[SOGGA] Zr4Se3S (I4mm) (remark: doubtful): energy of mixing from ZrS and ZrSe in the P4/nmm structure = 17.08 meV/atom
[RPA@r2SCAN] Zr4SeS3 (I4mm): energy of mixing from ZrS and ZrSe in the P4/nmm structure = 25.18 meV/atom